{"compound": "awaruite (Ni3Fe)", "system": "Fe-site Nb, 1 of 8 replaced", "method": "DFT (r2SCAN)", "density of states within about 0.4 eV of the Fermi level [states/eV per atom]": 0.599, "spin polarisation near the Fermi level [%]": -53.00, "net spin moment of the cell [μB]": 37.83, "largest spin moment on one atom [μB]": 3.304}
{"compound": "tetragonal Cr2As", "space_group": "#129", "method": "DFT-PBEsol", "remark": "doubtful", "lattice constant a [Å]": 3.499, "lattice constant c [Å]": 6.222, "density [g/cm³]": 7.801, "mean distance to the nearest neighbour [Å]": 2.426, "shortest distance between two atoms [Å]": 2.402, "experimental value": "a = 3.61, c = 6.33 Å (tetragonal), density 7.04 g/cm³ (tetragonal, 298 K)"}
{"compound": "tetragonal ZrTi3Ru2", "space_group": "#123", "system": "Ti-site W (13-fold site), 1 of 12 replaced", "method": "optB88-vdW", "density of states within about 0.4 eV of the Fermi level [states/eV per atom]": 0.767}
{"compound": "monoclinic KLiZnTe2(100)", "space_group": "#12", "system": "18.0-Å-thick slab", "method": "DFT (LDA)", "electron affinity [eV]": 2.63}
{"compound": "tetragonal Ti4CuZn", "space_group": "#123", "method": "DFT-PBEsol", "remark": "without LO-TO splitting", "highest zone-center phonon frequency [cm⁻¹]": 288}
{"compound": "tetragonal AgBGeO4", "space_group": "#82", "method": "DFT (r2SCAN)", "lattice constant a [Å]": 4.879, "lattice constant c [Å]": 7.039}
{"compound": "rhombohedral InAl3P4", "space_group": "#160", "system": "neutral In-on-P antisite (site 1 of 4), supercell size: 32 atoms", "method": "hybrid DFT (HSE06)", "calculated gap between filled and empty levels [eV]": 0.000}
{"compound": "Sc2TeSe", "space_group": "P-6m2", "system": "(11-20) surface, 9.7 Å film", "method": "PET-OMat-S (machine-learned potential)", "surface energy [J/m²]": 0.69}
{"compound": "tetragonal Sr2AlO3H", "space_group": "#107", "system": "neutral H vacancy, supercell size: 35 atoms", "method": "DFT (LDA)", "net spin moment of the cell [μB]": 1, "largest spin moment on one atom [μB]": 0.199}
{"compound": "cubic SnC2N4", "space_group": "#224", "method": "hybrid DFT (HSE06)", "calculated band gap [eV]": 5.18}
{"compound": "orthorhombic Sc2Zn3In3", "space_group": "#47", "method": "DFT-PBEsol", "bulk modulus [GPa]": 79}
{"compound": "monoclinic SrPt2As2(010)", "space_group": "#14", "system": "4.5-Å-thick slab", "method": "mBEEF", "remark": "doubtful: it includes the strain energy of another functional's geometry", "surface energy [J/m²]": 0.60}
{"compound": "trigonal Ge6SSe3Te2", "space_group": "#156", "system": "Te-site Bi (site 2 of 2), 1 of 6 replaced", "method": "DFT (r2SCAN)", "lattice constant a [Å]": 3.967, "lattice constant c [Å]": 21.82, "mean distance from the doped site to its 6 nearest neighbours [Å]": 2.997, "change in volume per atom [%]": 0.785}
{"compound": "orthorhombic Fr2Te3(110)", "space_group": "#36", "system": "6.9-Å-thick slab", "method": "HSE12", "calculated band gap [eV]": 2.23}
{"compound": "Zr3S2Se3Te", "system": "neutral Zr vacancy (next to 4 S and 2 Se) in a sheet, 27-atom cell, μ_i = μ_i(pure element)", "method": "DFT-PBEsol", "formation energy [eV]": 5.76}
{"compound": "orthorhombic Sc6HfZr", "space_group": "#25", "method": "WC", "density of states within about 0.4 eV of the Fermi level [states/eV per atom]": 1.547}
{"compound": "NbWCr2", "space_group": "P4/mmm", "system": "Hf substituting for W, 1 in 8", "method": "HSE03", "density of states within about 0.4 eV of the Fermi level [states/eV per atom]": 0.628}
{"compound": "MgCdRh8Zn4Ge2", "space_group": "I4/mmm", "method": "BEEF-vdW", "remark": "doubtful: it includes the strain energy of another functional's geometry", "energy of mixing from MgRh4Zn2Ge and CdRh4Zn2Ge in the P4/mmm structure [meV/atom]": 2.266}
{"compound": "cubic USb(001)", "space_group": "#225", "system": "15.2-Å-thick slab", "method": "DFT (r2SCAN)", "work function [eV]": 3.72}
{"compound": "tetragonal SnGe4Se3Te2", "space_group": "#107", "method": "PET-MAD-S 1.6 (machine-learned potential)", "volume [Å³ per atom]": 25.9}
{"compound": "orthorhombic Cs3RbBr4F4", "space_group": "#38", "method": "DFT (r2SCAN)", "remark": "doubtful", "hole mass (harmonic mean over directions) [m_e]": 2.731}
{"compound": "monoclinic Ca6SeTe5", "space_group": "#12", "method": "hybrid DFT (HSE06)", "calculated band gap [eV]": 2.39}
{"compound": "trigonal Ga5Al3Te3Se5", "space_group": "#156", "system": "Ga-site Fe (site 4 of 5), 1 of 15 replaced", "method": "DFT (LDA)", "remark": "doubtful: the moment doesn't fit the electron count, so bands are partly filled on this k-mesh", "calculated gap between filled and empty levels [eV]": 0.000}
{"compound": "rhombohedral Ag2Al3(10-11)", "space_group": "#166", "system": "7.6-Å-thick slab", "method": "DFT (r2SCAN)", "density of states within about 0.2 eV of the Fermi level [states/eV per atom]": 0.310}